MEAM (force field) gives MnCo4Ni3 in P-4m2 a cell volume per atom of 11.1 Å3/atom.